Simulation summary

## ZrAsS [No. 71]
HSE06 results
remark: doubtful: it includes the strain energy of another functional's geometry
ΔHf: -1.40 eV per atom

## Pd5Se2 (palladium selenide) [No. 2], P_Se, 1/8 substitution
PET-MAD-S 1.6 (machine-learned potential) results
energy of substitution: -0.90 eV

## B20 NiSi [P213], Bi substituting for Si, 1 in 16
LDA results
remark: doubtful: it includes the strain energy of another functional's geometry
energy of substitution: 3.39 eV

## Ba3LaAu4 intermetallic [No. 123]
HSE06 results
density of states within about 0.4 eV of the Fermi energy: 0.662 states/eV per atom

## ScZr3Cu4 intermetallic [No. 123], (110) surface, film 11.3 angstroms in thickness
r²SCAN-L results
remark: doubtful: it includes the strain energy of another functional's geometry
surface energy γ: 1.52 J m⁻²

## In2Ga2SSe3 [No. 1], As_S (site 2 of 2), 1/4 substitution
HSE06+D3(BJ) results
computed largest spacing between adjacent energy levels near the Fermi level: 0.895 eV
computed electronic gap between occupied and empty levels: 0.000 eV

## Fe5Pt2PdNi2 intermetallic [No. 47]
PBEsol results
lowest optical-branch frequency at the BZ center (negative for an imaginary mode): 45.46 cm⁻¹

## ScZr2Au6 intermetallic [No. 12], (100) surface, film 4.3 angstroms in thickness
r²SCAN results
density of states within about 0.2 eV of the Fermi energy: 0.725 states/eV per atom

## SiC [No. 8], (010) surface, film 7.4 angstroms in thickness
WC results
remark: doubtful
vacuum work function: 4.91 eV
observed: SiC (phase not stated): work function = 3.5 eV (thermionic emission)

## Mg6Cd9Bi2Se13 (magnesium cadmium bismuth selenide) [No. 8], two solute atoms far from each other
PBEsol results
remark: doubtful: the reference from which the result counts may be unsound
E_int of the pair (< 0 for attraction): 0.154 eV

## TiMo4S8Se2 [Cm]
HSE03 results
density of states within about 0.4 eV of the Fermi energy: 0.234 states/eV per atom

## V3Mo8 intermetallic [No. 12], (100) surface, film 9.4 angstroms in thickness
SevenNet-l3i5 (machine-learned potential) results
surface energy γ: 2.98 J m⁻²